Crystal & Symmetry & Functional & Remark & Photon energy hν at the 1 per micron onset of direct absorption [eV] & Calculated absorption threshold measured from the band-gap energy [eV] & Photon energy hν at the 10 per micron onset of direct absorption [eV] & Coefficient of direct absorption for 589 nm light [per μm] & Theoretical maximum power conversion efficiency of a 0.5 μm thick solar cell from direct absorption [%] \\
\hline
InAlVCl$_{6}$ & P-31c, no. 163 & r²SCAN+U+rVV10 shifted to the HSE06 gap & - & 3.93 & 0.20 & 4.95 & 0.00 & 0.1 \\
Na$_{2}$NiTeO$_{6}$ & P-31c, no. 163 & r²SCAN+U shifted to the HSE06 gap & - & 3.38 & 0.11 & 3.47 & 0.00 & 1.8 \\
Rb$_{5}$KI$_{6}$ & C2/m, no. 12 & r²SCAN+rVV10 shifted to the HSE06 gap & - & 4.95 & 0.02 & 5.79 & 0.00 & 0.0 \\
Na$_{2}$Co(PO$_{4}$)F & Pbcn, no. 60 & r²SCAN+U shifted to the HSE06 gap & - & 4.96 & 0.09 & 6.79 & 0.00 & 0.0 \\
CsY(CO$_{3}$)$_{2}$ & C2/c, no. 15 & r²SCAN shifted to the HSE06 gap & - & 6.71 & 0.57 & 7.53 & 0.00 & 0.0 \\
NaFe(SO4)2 & C2/m & r²SCAN+U shifted to the HSE06 gap & - & 3.64 & 0.14 & 3.87 & 0.00 & 0.8 \\
C$_{4}$H$_{10}$CaN$_{2}$O$_{10}$ & C2/c, no. 15 & r²SCAN+rVV10 shifted to the HSE06 gap & - & 5.48 & 0.15 & 6.69 & 0.00 & 0.0 \\
Li$_{3}$TiF$_{8}$ & Cmcm, no. 63 & r²SCAN shifted to the HSE06 gap & - & 4.11 & 0.21 & 4.72 & 0.00 & 0.0 \\
SrCa$_{2}$Se$_{3}$ & P-3m1, no. 164 & r²SCAN+rVV10 shifted to the HSE06 gap & - & 3.86 & 0.90 & 3.96 & 0.00 & 0.1 \\
Cs$_{2}$NpBr$_{4}$Cl$_{2}$ & C2/m, no. 12 & r²SCAN+rVV10 shifted to the HSE06 gap & - & 3.87 & 0.63 & 4.92 & 0.00 & 0.5 \\
ErMoO$_{4}$Cl & C2/m, no. 12 & r²SCAN shifted to the HSE06 gap & 4f levels left out & 4.38 & 0.63 & 5.03 & 0.00 & 0.0 \\
C$_{22}$H$_{36}$CuN$_{6}$O$_{12}$ & P-1, no. 2 & r²SCAN+rVV10 shifted to the HSE06 gap & - & 4.79 & 1.00 & 5.52 & 0.00 & 0.0 \\
Tl$_{2}$CaMgCl$_{6}$ & C2/m, no. 12 & r²SCAN+rVV10 shifted to the HSE06 gap & - & 5.12 & 0.10 & 5.66 & 0.00 & 0.0 \\
KSrVO$_{4}$ & Pnma, no. 62 & r²SCAN shifted to the HSE06 gap & - & 5.52 & 0.00 & 5.65 & 0.00 & 0.0 \\
GdHAt$_{2}$ & P6$_{3}$/mmc, no. 194 & r²SCAN+rVV10 shifted to the HSE06 gap & - & 3.50 & 0.25 & 3.90 & 0.00 & 1.2 \\
TlY(CO$_{3}$)$_{2}$ & C2/c, no. 15 & r²SCAN shifted to the HSE06 gap with spin–orbit coupling & - & 5.67 & 0.22 & 5.86 & 0.00 & 0.0 \\